DFT results

Cd2SnGeAs4 (No. 121), (100) face, film thickness 8.8 Å
functional: HSE06
theoretical VBM–CBM gap: 0.34 eV

PdAu4Al (Amm2)
functional: HISS+SOC
theoretical VBM–CBM gap: 0.00 eV

HfTiGe2O8 (Imm2)
functional: HSE06
theoretical VBM–CBM gap: 3.46 eV

Ni5AsTe2 (No. 139), two-dimensional structure, 2-layer-thick film
functional: rev-vdW-DF2
theoretical VBM–CBM gap: 0.00 eV

Rb2In2SeS3 (No. 6)
functional: MN15
theoretical VBM–CBM gap: 3.49 eV

BaCu2Si (No. 59), (100) face, film thickness 12.5 Å
functional: r²SCAN
theoretical VBM–CBM gap: 0.00 eV

Mg2CdZnSe4 (No. 8), (010) face, film thickness 10.4 Å
functional: r²SCAN
theoretical VBM–CBM gap: 2.65 eV

SrGaBi (Pnma), (110) surface, 8.4 Å film
functional: HISS+SOC
theoretical VBM–CBM gap: 0.00 eV